Crystal  Space group  Case  Functional  Remark  Result
beta-Ga2O3  C2/m  Cr on Ga's site, on the Ga site with 6 O neighbours at a mean 2.00 Å, net spin 1 μB at charge +2 and 2 μB at charge +1, in a metastable form at charge +2  DD-r²SCAN + one-dimensional multiphonon theory with HSE06 coupling  may be a broken-symmetry spin state; the carrier changes its orbital on the way; the host also self-traps holes; from an extrapolated curve; the repulsion is overstated; such values missed their lab check badly, and real capture can be far faster  hole trapping cross-section at 300 K, direct multiphonon mechanism, trap charge +1 before capture 1.1e-19 cm²
a 5-layer stack of WSe2 in AbA BcB CbC BcB AbA stacking  -  sites lettered from the bottom, anions in capitals  DFT (LDA)  not checked against measurements  interlayer spacing between layers 1 and 2 from the bottom (nearest atomic planes) 3.080 Å; interlayer spacing between layers 2 and 3 from the bottom (nearest atomic planes) 3.072 Å; interlayer spacing between layers 3 and 4 from the bottom (nearest atomic planes) 3.072 Å; interlayer spacing between layers 4 and 5 from the bottom (nearest atomic planes) 3.080 Å
H2O2/Ir(111) adsorption system  -  -  optB88-vdW//rev-vdW-DF2  the same calculation in rev-vdW-DF2 missed its lab check  surface binding energy of the adsorbate, E_b (negative if bound) -0.66 eV; energy of formation from H2O(g) and H2(g) 2.73 eV
C15 LuRh2  Fd-3m  r2SCAN-relaxed structure  DFT-PBEsol  -  areal ballistic conductance for transport normal to the (001) plane 0.482 ×10¹⁵ S/m²; areal ballistic conductance for transport normal to the (110) plane 0.482 ×10¹⁵ S/m²; areal ballistic conductance for transport normal to the (111) plane 0.469 ×10¹⁵ S/m²
hydroxylated α-Al2O3(0001) (15.3 bridging OH/nm²)  -  O atom (in C2F3O2; bonded to C, and to Al of the surface) of the adsorbed product of the step OH* + CF3COOH → O2CCF3* + H2O, surface coverage 0.73 nm⁻²  r²SCAN on r²SCAN+rVV10 geometries  the product may have lower forms  O Bader charge (ground state) -1.35 e; final-state partial charge on O from Bader analysis, including the charge of the core hole -0.78 e; adsorbate Bader electron gain in the core-hole state (overstates charge transfer) 0.14
gas-phase dissociation MoO(acac)2 → MoO(acac) + acac  -  acac: acetylacetonato  B2GP-PLYP-D3(BJ)//ωB97X-D3(BJ)  not checked against measurements; a ground state's spin is unsure  BDE(0 K) 4.51 eV
amorphous In-Ga-Zn oxide (In:Ga:Zn = 3:1:2)  -  O atom (bonded to 2 In, 1 Ga and 1 Zn at 1.88 to 2.27 Å), defect-free, quenched sample 2  DFT-r2SCAN  such values missed their lab check; a learned potential made the glass; the sign means little, as η is near 1  ¹⁷O quadrupole coupling constant (C_Q) 2.11 MHz; asymmetry parameter of the nuclear quadrupole interaction 0.92
cubic Y2O3  -  vacancy on the O sublattice complexed with a F-on-O substitution, net charge +1 e  DFT-r2SCAN  -  QTAIM charge of a single Y atom 1.7 Å away from the defect centre 1.38 e; QTAIM charge of a single Y atom 3.0 Å away from the defect centre 2.04 e; partial charge q from Bader analysis of one Y atom 3.1 Å away from the defect center, the lower in signed value of 2 types there 1.97 e; mean Bader charge on the 2 Y atoms in the higher-valued of 2 groups at 3.1 Å from the defect centre 2.21 e; QTAIM charge of a single O atom 3.4 Å away from the defect centre -1.46 e; average Bader charge of 3 O atoms 3.5 Å from the defect center -1.47 e
Rh_3/Si(100)-(2×1) with each dimer capped by one NH2 and one H, all NH2 groups lying along one side of the row  -  lowest-energy motif found, surface reactions not excluded  r²SCAN+rVV10  may include a change of the surface itself; an atom lies within the surface; it reacts with the surface, and a lower structure may well be missing  shortest Rh-Rh distance in the cluster 2.93 Å; shortest distance to a surface H atom 1.78 Å; Q_Bader of the cluster -2.85 e; net Hirshfeld spin moment of the cluster 0.3 Bohr magnetons; metal–support adhesion energy of the whole cluster, with the free cluster held in its adsorbed shape (positive if bound) 13.47 eV
gas-phase reaction C2H2 → CHC + H  -  -  a collision-limit estimate on ωB97M(2)//PBE0-D3(BJ) with Lindemann falloff  not checked against measurements  common logarithm of an upper bound to k in s⁻¹ at 300 °C, N2 bath gas at 100 Pa -38.1
the gas-phase dissociation Sb(SiH3)2 → Sb(SiH3) + SiH3  -  -  PBE0-D3(BJ)//ωB97X-D3(BJ)  not checked against measurements  BDE(0 K) 2.37 eV
conversion of surface-bound cyclo[C(CC)CCHCHCHCH] to cyclo[C(CC)CCCHCHCH] by O adatoms, with OH* as co-product, on Ru(10-15)  -  -  optB88-vdW//rev-vdW-DF2  the same calculation in rev-vdW-DF2 missed its lab check  E_act vs. separately adsorbed reactants 1.88 eV
non-crystalline AlOF  -  reaction Al(Me2amd)2* + F* + H(Me2amd)(g) → Al(Me2amd)3* + HF(g) (Me2amd = N,N'-dimethylacetamidinate) at a top Al atom (originally bonded to 4 F and 2 O), restructured surface, 1.39 nm² supercell  RPBE//r²SCAN+rVV10  not checked against measurements; a state may be metastable; one site of one small amorphous model  ligand uptake energy (negative = exothermic) 0.98 eV
amorphous HfO2 with 6.7 OH per nm²  -  (cyclopentadienyl)tris(dimethylamido)hafnium adsorbed on a full inhibitor layer of iodoethane (bound by EtI → C2H5* + I*; 1.7 per nm²), 1.19 nm² cell  r²SCAN+rVV10  one patch of a glass that a learned potential made  closest approach of the molecule's H to any surface Hf atom 3.21 Å; precursor Hf height relative to the top of the undisturbed layer (highest heavy atom) 2.0 Å; net QTAIM (Bader) charge of the adsorbed species 0.01 e
HI* + * → H* + I* on Si-terminated TaSi2(10-12), with * a surface site  -  -  harmonic transition-state theory on RPBE//rev-vdW-DF2  -  log10 of the forward rate constant in s⁻¹ at 200 °C 11.4; log10 of the forward rate constant in s⁻¹ at 300 °C 11.5; log10 of the forward rate constant in s⁻¹ at 400 °C 11.6; log10 of the fraction of gas-phase collisions with the surface that lead to reaction at 300 °C -3.7
CH2CHNH* → CH2CHN* + H* on Al/Ni-terminated NiAl(110)  -  -  r²SCAN+rVV10//rev-vdW-DF2  not checked against measurements  reaction energy for separately adsorbed reactants and products -0.11 eV